{"formula": "monoclinic Ag₂HgSiS₃Se", "sg": "Cm", "xc": "r2SCAN+D3(BJ)-ATM", "formation enthalpy [eV atom⁻¹]": -0.4}
{"formula": "monoclinic Hg₃Zn₃S₄Te₂", "sg": "Cm", "xc": "r2SCAN+D3(BJ)", "formation enthalpy [eV atom⁻¹]": -0.5}
{"formula": "monoclinic ZnAu₂Al", "sg": "Cm", "xc": "PBEsol", "formation enthalpy [eV atom⁻¹]": -0.3}
{"formula": "tetragonal ZrVGe", "sg": "P4/nmm", "xc": "PET-OMAD-S (machine-learned potential)", "formation enthalpy [eV atom⁻¹]": -0.7}
{"formula": "As2Se3", "sg": "C2/m", "observed": "As2Se3 (phase not stated): formation enthalpy = -24.5 kcal/mol, or -0.212 eV/atom (298 K)", "xc": "r2SCAN+D3(BJ)", "formation enthalpy [eV atom⁻¹]": -0.1}
{"formula": "trigonal SrMg₂AsP", "sg": "P3̄m1", "case": "periodic 2/2 multilayer", "xc": "r2SCAN", "formation enthalpy [eV atom⁻¹]": -1.2}
{"formula": "alpha-Bi₂SeO₅", "observed": "formation enthalpy = -884.5 kJ/mol (polycrystal, 298.15 K, decomposition equilibrium)", "xc": "PBEsol", "remark": "doubtful: it includes the strain energy of another functional's geometry", "formation enthalpy [eV atom⁻¹]": -1.0}
{"formula": "monoclinic HfZr₃SeTe₇", "sg": "Pm", "xc": "r2SCAN", "remark": "doubtful: it includes the strain energy of another functional's geometry", "formation enthalpy [eV atom⁻¹]": -1.1}
{"formula": "monoclinic RbLiZnS₂", "sg": "C2/c", "xc": "HSE06", "formation enthalpy [eV atom⁻¹]": -1.2}
{"formula": "trigonal Ta₂NbMo₃C₃", "sg": "P3m1", "xc": "r2SCAN", "formation enthalpy [eV atom⁻¹]": -0.4}
{"formula": "Ca2La4Sn2ON", "sg": "I4/mmm", "xc": "LDA", "remark": "doubtful: it includes the strain energy of another functional's geometry", "formation enthalpy [eV atom⁻¹]": -1.4}
{"formula": "tetragonal SrAg₂GaS₄", "sg": "I4̄2m", "xc": "PBEsol", "formation enthalpy [eV atom⁻¹]": -0.8}